First-principles data

According to r2SCAN with semicore states, an O atom (bonded to 2 In and 1 Ga at 1.81 to 2.18 Å) in amorphous InGaZnO4 with a low mass density of 5.24 g cm⁻³ (no defects, quench #4) (remark: such values missed their lab check; a learned potential made the glass) has a quadrupole coupling C_Q of ¹⁷O of 3.79 MHz.